According to PBE0-D3(BJ), the gas-phase reaction SeMe(OSiMe3) → SeMe + OSiMe3 has a d_reactant(Se-O), leaving ligand of 1.797 angstrom, an overall Wiberg-Mayer bond order between the leaving ligand and the rest of the complex of 0.86, a relaxed force constant of the cleaved bond, before cleavage of 350 N/m, a sum of Bader atomic charges over the leaving ligand in the reactant of -0.50 e and an unrelaxed electronic dissociation energy of 286 kJ mol⁻¹.